TiN(111) slab capped by a complete layer of NH in place of the next N plane, C atom (in C9H21O3Ti; bonded to 3 H and C; one of 6 alike) of the adsorbed product of the step N-H* + Ti(OiPr)4 → N-Ti(OiPr)3* + iPrOH, adsorbed at a surface density of 1.08 × 10¹⁴ per cm² by r2SCAN ΔSCF on r2SCAN+rVV10 geometries (remark: not checked against measurements; an idealized termination; the product may have lower forms) => initial-state part of the C 1s shift (relative to C bonded to 3 H and C in gaseous Ti(OiPr)4, after adding the adsorbate-free surface's work function) -0.15 eV